First-principles data

| formula | space group | case | method | Bader charge of the Ta atom (defect charge +3) [e] | Bader charge of the Ta atom (defect charge +2) [e] | Bader charge of the Ta atom (defect charge +1) [e] | Bader charge of the Ta atom (defect charge 0) [e] | Bader charge of the Ta atom (defect charge -1) [e] | Bader charge of the Ta atom (defect charge -2) [e] |
|---|---|---|---|---|---|---|---|---|---|
| Ge4Se3S | P-1 | Ta on Ge's site, an ordered alloy, on the 2i site with 1 S + 2 Se neighbours at a mean 2.53 Å | r²SCAN+rVV10 | 1.86 | 1.71 | 1.52 | 1.36 | 1.34 | 1.29 |